First-principles data

According to the study of a defect (r²SCAN, against HSE06's band edges), Zn_{In} in In₄HgP₄S (space group I4̄) has a defect formation energy (DFE) with EF at the center of the band gap, under defect-favoring growth conditions of 1.01 eV.